Simulation summary

rocksalt PbSe [Fm-3m], initial structure: R3m by DFT (LDA) => energy relative to the Cmcm structure -52.77 meV/atom
cubic TiCaO3 [Pm-3m], Cmmm symmetry prior to relaxation by WC (remark: doubtful: it includes the strain energy of another functional's geometry) => energy relative to the Cmcm structure 54.29 meV/atom
NbAgO3 [P4/mbm] by DFT-PBEsol => energy relative to the Cmcm structure 3.60 meV/atom
wurtzite HgS [P63mc] by rev-vdW-DF2 => energy relative to the Cmcm structure -178.8 meV/atom
MgTi2O5 [Pmmn] by GFN1-xTB (tight binding) => energy relative to the Cmcm structure 103.2 meV/atom
spinel CdAl2O4 [Fd-3m] by SevenNet-l3i5 (machine-learned potential) => energy relative to the Cmcm structure -99.32 meV/atom
GeS [P63mc] by TPSS (remark: doubtful: it includes the strain energy of another functional's geometry) => energy relative to the Cmcm structure 165.0 meV/atom
cubic AlLaO3 by MACE-MPA-0+D3(BJ) (machine-learned potential) => energy relative to the Cmcm structure -61.18 meV/atom
alpha-cristobalite SiO2 by DFT-r2SCAN (remark: doubtful: it includes the strain energy of another functional's geometry) => energy relative to the Cmcm structure -17.55 meV/atom
tetragonal perovskite ZrSrO3 by MACE-MPA-0 (machine-learned potential) => energy relative to the Cmcm structure 4.18 meV/atom
Ag2S [P21/m] by DFT-r2SCAN (remark: doubtful: it includes the strain energy of another functional's geometry) => energy relative to the Cmcm structure 0.21 meV/atom
B1 AgCl by PET-OMat-S (machine-learned potential) => energy relative to the Cmcm structure -36.41 meV/atom
cubic HfSrO3 by MACE-MPA-0 (machine-learned potential) => energy relative to the Cmcm structure 30.32 meV/atom
rocksalt SnTe [Fm-3m] by rev-vdW-DF2 => energy relative to the Cmcm structure -35.89 meV/atom
TaLiO3 [Pnma] by DFT-PBE (remark: doubtful: it includes the strain energy of another functional's geometry) => energy relative to the Cmcm structure -35.50 meV/atom
HCrO2 [I4/m] by MACE-MPA-0 (machine-learned potential) => energy relative to the Cmcm structure 53.58 meV/atom
AlFeCo2 [Cmmm] by MACE-MPA-0 (machine-learned potential) => energy relative to the Cmcm structure 13.14 meV/atom
rocksalt SnSe [Fm-3m] by DFT (LDA) (remark: doubtful: it includes the strain energy of another functional's geometry) => energy relative to the Cmcm structure -8.93 meV/atom
YSi [Pm-3m] by DFT-r2SCAN (remark: doubtful: it includes the strain energy of another functional's geometry) => energy relative to the Cmcm structure 486.3 meV/atom